In4Al7GeP12 (space group P1, no. 1), small pair separation; PBEsol (remark: doubtful: the reference from which the result counts may be unsound); pair interaction energy (negative = attractive) -0.244 eV
Rb6Zn3PTe5 (space group P-1, no. 2), small pair separation; LDA (remark: doubtful: it includes the strain energy of another functional's geometry); pair interaction energy (negative = attractive) -0.650 eV
Hf2W10Mo9C21 (space group P3), middle pair; PET-MAD-S 1.6 (machine-learned potential); pair interaction energy (negative = attractive) 0.318 eV
Re3Cl8F (space group P1, no. 1), small pair separation; r²SCAN+rVV10 (remark: doubtful: the reference from which the result counts may be unsound); pair interaction energy (negative = attractive) -0.408 eV
Fe8Co2Ni5Pt (space group I-42m, no. 121), mid pair; EAM (force field) (remark: doubtful: it relaxed to a cell whose proportions differ from the given one's by over 8%); pair interaction energy (negative = attractive) -0.023 eV
V7PbAl4C4 (space group Cm, no. 8), small pair separation; r2SCAN (remark: doubtful: it includes the strain energy of another functional's geometry); pair interaction energy (negative = attractive) -2.926 eV
Mg5NiRh5P (space group P1, no. 1), distant dopant pair; AM05 (remark: doubtful: it includes the strain energy of another functional's geometry); pair interaction energy (negative = attractive) 0.091 eV
In5SnSe6 (space group Cm, no. 8), distant dopant pair; PBEsol (remark: doubtful); pair interaction energy (negative = attractive) 0.770 eV
Mg8PSe7 (space group Cm, no. 8), distant dopant pair; r²SCAN+D3(BJ) (remark: doubtful: it includes the strain energy of another functional's geometry); pair interaction energy (negative = attractive) -0.035 eV
Cd9SnSe8 (space group Cm, no. 8), mid pair; PBE0-1/3 (remark: doubtful: it includes the strain energy of another functional's geometry); pair interaction energy (negative = attractive) -0.461 eV
Mg5PbNb2Ir8 (space group P4/mmm, no. 123), distant dopant pair; PET-OMAD-S (machine-learned potential); pair interaction energy (negative = attractive) 0.261 eV
Pd8TaIn7 (space group Cmmm, no. 65), mid pair; r2SCAN (remark: doubtful); pair interaction energy (negative = attractive) -0.189 eV
Mg6PSe5 (space group Cm), close pair; r²SCAN+rVV10 (remark: doubtful); pair interaction energy (negative = attractive) -1.610 eV
Ir8Al7Co (space group Cmmm, no. 65), mid pair; CHGNet 0.3.0 (machine-learned potential); pair interaction energy (negative = attractive) 0.084 eV
Nb3W9S16Cl2Te6 (space group P3, no. 143), small pair separation; PET-OMAD-S (machine-learned potential) (remark: doubtful: it includes the strain energy of another functional's geometry); pair interaction energy (negative = attractive) 0.316 eV
MoW5S3Te9 (space group Cm, no. 8), distant dopant pair; optPBE-vdW (remark: doubtful: it includes the strain energy of another functional's geometry); pair interaction energy (negative = attractive) -0.002 eV
Co6Al5CdSi3 (space group P31m, no. 157), distant dopant pair; BLYP (remark: doubtful: it includes the strain energy of another functional's geometry); pair interaction energy (negative = attractive) -0.009 eV
Ca2Sc2AlZn7 (space group P2_1, no. 4), mid pair; r²SCAN+rVV10 (remark: doubtful); pair interaction energy (negative = attractive) -0.007 eV
V8CdIr7 (space group Fmmm, no. 69), small pair separation; SevenNet-0 (machine-learned potential); pair interaction energy (negative = attractive) -0.292 eV
CdCu5As2S6Se2 (space group P1), close pair; r2SCAN (remark: doubtful: the reference from which the result counts may be unsound); pair interaction energy (negative = attractive) 0.011 eV
Ga6Al3As5TeSb3 (space group P31m), middle pair; HSE06 (remark: doubtful: it includes the strain energy of another functional's geometry); pair interaction energy (negative = attractive) 0.030 eV
Sr2Ca2La4In7Sn (space group Cm, no. 8), mid pair; GAM (remark: doubtful: it includes the strain energy of another functional's geometry); pair interaction energy (negative = attractive) 0.022 eV
Hf9Se2S16 (space group C2/m, no. 12), small pair separation; SCAN+rVV10 (remark: doubtful: it includes the strain energy of another functional's geometry); pair interaction energy (negative = attractive) 0.013 eV
Ca2Mg25Sc18Ru9 (space group Cmmm), middle pair; PET-OMAD-S (machine-learned potential); pair interaction energy (negative = attractive) -0.137 eV